According to TM, CaLaIrPt (Amm2) has an average volume per atom of 23 A^3/atom. According to BEEF-vdW, ordered Hg₀.₅Zn₀.₅Se (Cm) (under uniaxial strain of -1.5% in the [11-20] direction) has an average volume per atom of 28 A^3/atom.